| compound | space group | method | E_f [eV per atom] |
|---|---|---|---|
| RbBa2BiO | P4/mmm | r²SCAN+rVV10 | -1.65 |